(111) surface of germanium with one H atop every top-layer Ge atom, etch step (*Ge)3GeCl + H2O(g) → (*Ge)2GeCl(OH) + *GeH (H2O breaking the Ge-Ge back bond), 1.25 nm² slab cell by rev-vdW-DF2//r2SCAN+rVV10 (remark: r2SCAN+rVV10 missed its lab check on barriers) → forward activation barrier starting from the adsorbed reactant 2.15 eV, transition-state energy relative to the separated reactants 1.95 eV, Eb,rev 1.11 eV